Computed values

Within RPBE, Ta self-diffusion along the Σ7 (321)[-111] symmetric tilt grain boundary in bcc Ta (remark: the same calculation in r2SCAN missed its lab check; metastable, as the host can rebuild around the defect) is found to have a diffusion barrier of the Ta self-interstitial along [-111] of 0.50 eV.